Calculated properties

- CoIn3 (P4_2/mnm, No. 136): r2SCAN maximum phonon frequency 245 cm⁻¹, average phonon frequency 127 cm⁻¹, first-moment Debye temperature 243 K, width of the widest forbidden frequency range between phonon bands 0 cm⁻¹, ZPE 23.6 meV atom⁻¹, specific heat at constant volume at 298 K 0.238 kJ/(kg K)
- Na2Ba2UO2S4 (P-1, No. 2): r2SCAN average vibrational frequency of the sodium atoms 148 cm⁻¹, average vibrational frequency of the barium atoms 90 cm⁻¹, average vibrational frequency of the uranium atoms 140 cm⁻¹, average vibrational frequency of the oxygen atoms 389 cm⁻¹, average vibrational frequency of the sulfur atoms 194 cm⁻¹
- NaCrSeS (R3m, No. 160), at 600 K: r2SCAN cubic-to-harmonic force ratio in percent at classical thermal displacements 25, percentage contribution of four-phonon processes to the scattering of heat-carrying phonons 17, 100 × κC/(κP + κC) 5
- VO2 (Pmma), V 2p3/2 core level: HSE06 binding energy relative to the valence band maximum 513.01 eV